Nb4TiC4 [I4/m], uniaxial strain ε = +2% along [110]; DFT-r2SCAN; volume 12.4 Å³ per atom